Simulation summary

monoclinic NpLa$_2$Cs$_3$S$_6$ (C2/m, #12) by r2SCAN+rVV10 → sizes of spin moments (with spin-orbit coupling, Np) 3.50 μB